Computed values

| crystal | symmetry | system | functional | remark | substitution energy [eV] |
|---|---|---|---|---|---|
| Ba3AlO5 | I4/mcm | Zn substituting for Al, 1 in 8 | r²SCAN | - | 6.30 |
| NbSe₂ (niobium selenide) | P6₃/mmc, no. 194 | Se-site Ge (site 2 of 2), 1/32 substitution | HSE06+D3(BJ) | doubtful: it includes the strain energy of another functional's geometry | 2.42 |
| Fe₂Al₃Si (iron aluminum silicide) | Fd3̄m, no. 227 | Fe-site Sb, 1/8 substitution | GGA-PBEsol | - | 3.96 |
| Sc₂FePt intermetallic | Fm3̄m, no. 225 | Fe-site Al, 1/8 substitution | PET-OMat-S (machine-learned potential) | - | -0.68 |
| NiCuSn₂ intermetallic | P3̄m1, no. 164 | Sn-site Al, 1/18 substitution | r2SCAN+SOC | doubtful: it includes the strain energy of another functional's geometry | -0.03 |
| ordered Mg₀.₇₅Hg₀.₂₅Te | P4̄3m, no. 215 | Te-site P, 1/16 substitution | SCAN+rVV10 | doubtful: it includes the strain energy of another functional's geometry | 1.78 |
| Bi₂Si₃O₉ | P6₃/m, no. 176 | Bi-site Ru, 1/4 substitution | vdW-DF-cx | doubtful: it includes the strain energy of another functional's geometry | 3.36 |
| Zr₃ZnIn₂ intermetallic | P4/mmm, no. 123 | In-site Ag, 1/18 substitution | MS-PBEl | doubtful: it includes the strain energy of another functional's geometry | 0.56 |
| Y₂Pt₄Ga₃Si (yttrium platinum gallium silicide) | P4̄m2, no. 115 | Si-site In, 1/4 substitution | PET-OMat-S (machine-learned potential) | - | 0.83 |
| D019 Ti3In | P63/mmc | Ta substituting for In, 1 in 6 | r²SCAN | - | 1.12 |
| V₃B₂ (vanadium boride) | P4/mbm, no. 127 | B-site Br, 1/12 substitution | r2SCAN+SOC | - | 5.12 |
| KAgOsCl₆ (potassium silver osmium chloride) | P312, no. 149 | Cl-site I, 1/18 substitution | r²SCAN | doubtful: the cells may differ in a second way, such as a distortion that only some of them made, so their differences needn't come from the stated change | 0.49 |